Computed values

Ga1 In1 O4 Zn1 (P2/m, no. 10), substitutional Li on the Zn site (Li_{Zn}), Ga and Zn ordered in rows, charge +1, spin 1, about C1 symmetry, nucleus: O with 1 Li at 1.95 Å and 3 In at 2.14 to 2.16 Å, 2.83 Å from the atom with the most spin | HSE06 | a_iso(¹⁷O): -5.29 MHz | ¹⁷O anisotropic hfi parameter (A∥ − a)/2: 3.34 MHz | ¹⁷O NQCC: 2.07 MHz | asymmetry of the EFG tensor: 0.31 | integrated spin magnetization in the atom's Voronoi volume: 0.073 electrons | s-projected spin magnetization within the atom's PAW sphere: 0.002 electrons
rutile-phase TiO2 with 3 substitutional Te on the Ti sublattice per 8-formula-unit supercell, one quasi-random cell, stress-free, space group C2, the ideal rutile cell's axes a ≤ b | r2SCAN+rVV10 (remark: not checked against measurements; the cell is polar, so this may be a frozen ferroelectric's response; undoped rutile TiO2 comes out much too soft; includes local shifts around the defects) | ionic polarisation (point-charge model, formal valences): 27.7 μC cm⁻²
C1 W1 (P-6m2, no. 187), Cu dissolved, rich limits set by the pure elements or spontaneous vacancies, ignoring other compounds | optB86b-vdW on r2SCAN geometries (remark: the same calculation in r2SCAN missed its lab check) | equilibrium activation energy for diffusion by the W vacancy mechanism, relative to its most stable site (W-rich limit): 9.23 eV | equilibrium E_a for C-vacancy-assisted diffusion from the ground-state site, W-rich: 5.62 eV | equilibrium E_a for W-vacancy-assisted diffusion from the ground-state site, C-rich: 8.74 eV | equilibrium activation energy for diffusion by the C vacancy mechanism, relative to its most stable site (C-rich limit): 7.09 eV
fluorinated β-Ga2O3(010) with 11.6 F/nm², reaction Ga* + CH3CN(g) → Ga(CH3CN)* at a top Ga atom (originally bonded to 3 F and 2 O), 1.37 nm² cell | r2SCAN+rVV10 (remark: not checked against measurements; the surface is metastable, as it has a lower form) | energy change on ligand uptake: -1.55 eV
clean Ru(0001), reaction C5H5* → C5H4* + H* (ligand's decomposition on a metal; following CpH → C5H5* + H), 1.01 nm² cell | rev-vdW-DF2//r2SCAN+rVV10 | activation energy: 0.89 eV | reverse activation energy: 0.55 eV
isolated slab with 7 metal-atom layers built from bulk ferroelectric Pca21 Hf0.5Zr0.5O2 in the (110) orientation, polar axis c, Hf and Zr in alternate planes, bare | HSE06 on r2SCAN+rVV10 geometries (remark: not checked against measurements; the k-mesh can miss a band edge) | ionisation potential referenced to the higher of the two faces' vacuum levels: 6.23 eV | depth of the valence band maximum below the lower of the two surface vacuum levels: 6.08 eV | electron affinity χ on the side with the higher vacuum level: 1.56 eV | EA (lower-vacuum-level face): 1.42 eV | calculated energy gap (counting any surface states): 4.67 eV
a-WO3 with 4.1 OH/nm² (W native oxide model), reaction O-H* + MoCl5 → O-MoCl4* + HCl at a full inhibitor layer of (dimethylamino)trimethylsilane (bound by SiMe3(NMe2) + H* → SiC3H9* + C2H7N; 2.7 per nm²), less one molecule per cell,, 1.46 nm² cell | HSE06-D3(BJ)//r2SCAN+rVV10 (remark: not checked against measurements; a product has no bond to the surface, and might desorb; a surface atom is drawn up, over an unknown barrier; its electronic state is in doubt; may be too low, as electrons probably enter the slab's coarsely sampled conduction band; one patch of a glass that a learned potential made) | E(adsorbed products) − E(separated reactants): -0.53 eV | ΔE_rxn (separated reactants → separated products): -0.20 eV
the gas-phase dissociative ionization e⁻ + SiH(NSi2H6) → SiH⁺ + NSi2H6 + 2 e⁻ | PBE0-D3(BJ)//ωB97X-D3(BJ) (remark: not checked against measurements) | 0 K thermochemical limit for the reaction: 12.58 eV
SiF3(ads) on Si-terminated t-MoSi2(112) (F precoverage = 14.5 nm⁻²), 1.24 nm² cell | optB88-vdW//rev-vdW-DF2 (remark: the same calculation in rev-vdW-DF2 missed its lab check on clean surfaces; the surface itself rearranges; the layer rearranges into a higher form than its reference, and a lower one may exist; an adsorbed state may be short-lived; the layer has a lower arrangement that the search missed; may include a further rebuilding of the surface) | formation energy w.r.t. HF(g) + SiH4(g) + H2(g): -3.62 eV | shift in adsorption energy vs. the clean surface (positive if weaker): 1.20 eV
the reaction Ir(MeCp)(chd)* + H* → Ir(chd)* + MeCpH* on Ir(211), MeCpH: 1-methylcyclopentadiene, chd: 1,3-cyclohexadiene | optB88-vdW//rev-vdW-DF2 (remark: the same calculation in rev-vdW-DF2 missed its lab check; the saddle is only one stage's, and another may be higher; DFT didn't follow the whole path) | activation barrier from reactants adsorbed at infinite separation: 2.22 eV
an isolated pair of neutral As and Pt atoms, lowest electronic state found, classical scattering by the repulsive part of the potential, by centre-of-mass energy | scalar-relativistic LDA (remark: not checked against measurements) | cross section for momentum transfer at an energy of 100 eV: 4.64 Å² | cross section for momentum transfer at an energy of 300 eV: 3.10 Å² | cross section for momentum transfer at an energy of 1000 eV: 1.76 Å² | cross section for momentum transfer at an energy of 3000 eV: 0.982 Å²
the gas-phase dissociative electron attachment e⁻ + NiCpH → NiCp + H⁻ | ωB97M-V//ωB97X-D3(BJ) (remark: not checked against measurements) | 0 K thermochemical limit for the reaction: 1.98 eV
F⁻ + Ti(OH)3⁺ ion-pair channel of gas-phase TiF(OH)3 under electron impact | ωB97M-V//ωB97X-D3(BJ) (remark: not checked against measurements) | 0 K thermochemical limit for the reaction: 9.78 eV
polar orthorhombic (space group No. 29) Hf0.5Zr0.5O2 co-substituted with Al (6.25% of cation sites) and Ga (6.25% of cation sites) plus compensating O-site vacancies (3.12% of O sites), stress-free, one quasi-random Hf14Zr14Al2Ga2O62 cell | PBEsol (remark: not checked against measurements; the polar phase is strongly distorted) | mean high-frequency relative permittivity: 5.10
Cu (Fm-3m, no. 225), unsupported (111) film with a thickness of 0.83 nm, made, 4 atomic layers | RPBE on rescaled r2SCAN geometries (remark: this method missed its lab check on elements' work functions) | electron work function: 4.55 eV
amorphous Si3N4 film surface with NH2 and NH site densities of 4.3 and 4.3 nm⁻², respectively, reaction N-H* + AlH3(NMe3) → N-AlH2(NMe3)* + H2 (AlH3(NMe3) = trihydrido(trimethylamine)aluminium), 1.16 nm² cell, gas at 10 Pa | transition-state theory on r2SCAN+rVV10 (remark: this method missed its lab check on sticking probabilities; its edge-sharing tetrahedra may be unusually reactive; one patch of a glass that a learned potential made; the slab has a lower form; with estimated vibrations) | log10 of the frequency factor for reaction of the adsorbed molecule in s⁻¹ at 250 °C: 13.8 | log10 of the rate constant from the adsorbed state in s⁻¹ at 250 °C: 3.2